Simulation summary

Crystal & Symmetry & Theory & Isochoric specific heat at 298 K [J/(g K)] \\
\hline
Ca2B2O5 & No. 14 & r²SCAN & 0.791 \\
ZrGeF6 & No. 13 & r2SCAN+rVV10 & 0.609 \\
In5As3Se3 & No. 25 & r2SCAN+rVV10 & 0.253 \\
K2Pd(SO4)2 & No. 2 & r²SCAN & 0.590 \\
Ba2Cu2O5 & Pna21 & r²SCAN & 0.376 \\
CuMg14AlO16 & No. 47 & r²SCAN & 0.862 \\
Sn2O(SO4) & No. 114 & r²SCAN & 0.413 \\
ZnFe(CO3)2 & No. 2 & r2SCAN+U & 0.644 \\
SrSc2O4 & No. 63 & r²SCAN & 0.576 \\
LuOI & No. 129 & r2SCAN+rVV10 & 0.206 \\
Li(H2SeO3)(HSeO3) & No. 7 & r²SCAN & 0.693 \\
Sm2O2(CN2) & No. 164 & r²SCAN & 0.344 \\
MgTiW(PO4)3 & No. 9 & r2SCAN+U & 0.542 \\
C5H6AgClN2O4 & No. 2 & r2SCAN+rVV10 & 0.699 \\
LaCuMgS3 & P21/m & r²SCAN & 0.429 \\
Rb2U2O7 & No. 14 & r²SCAN & 0.300 \\